* BCl3 on clean Cu(100), associative (non-dissociative) adsorption at 0.99 nm⁻²: rev-vdW-DF2 shortest bond from adsorbate B to surface Cu 2.20 Å